Simulation summary

According to PBEsol on HSE06 geometries, Sc on Si's site next to Si on C's site in 4H-SiC [P63mc] (4H polytype, charge 0, spin 1/2, on the quasi-cubic site of C and the quasi-cubic site of Si, about C3v symmetry, nucleus: C with 4 Si at 1.87 to 1.90 Å, 3.22 Å from the atom with the most spin, mean of 3 alike) has an isotropic ¹³C hyperfine coupling constant of 10.2 MHz, an axial component b of the carbon-13 hyperfine tensor (A∥ = a + 2b) of 3.48 MHz and a ∫(ρ↑ − ρ↓) dV over the atom's Voronoi cell of 0.034 electrons. According to r2SCAN on HSE06 geometries, O on C's site next to a vacancy of C in C [Fd-3m] (charge +1, spin 1/2, about Cs symmetry, nucleus: C with 4 C at 1.53 to 1.55 Å, 2.42 Å from the atom with the most spin, mean of 2 alike, the higher in isotropic coupling's size of 2 such) (remark: may be spin-contaminated; in a test radical the isotropic part was over 25% off the all-electron value) has an isotropic ¹³C hyperfine coupling constant of 34.0 MHz and an axial component b of the carbon-13 hyperfine tensor (A∥ = a + 2b) of 4.98 MHz.